Formula	Space group	Functional	Remark	Average ε_∞	n_avg (long-wavelength limit, mean over directions)
ordered AlAs₀.₂₅P₀.₇₅	No. 215	DFT (LDA)	doubtful	8.706	2.951